DFT results

rock-salt MgO, B-vacancy pair (B_Mg–V_O), charge +2, spin 1/2, about Cs symmetry, nucleus: Mg with 5 O at 2.03 to 2.21 Å, 3.05 Å from the atom with the most spin, mean of 2 alike; HSE; quadrupole coupling eQVzz/h of ²⁵Mg: -6.58 MHz; field-gradient asymmetry η: 0.33; net spin on the atom (in its Voronoi cell): 0.146 electrons; net s spin on the atom (in its PAW sphere): 0.007 electrons; net p spin on the atom (in its PAW sphere): 0.009 electrons; net d spin on the atom (in its PAW sphere): 0.004 electrons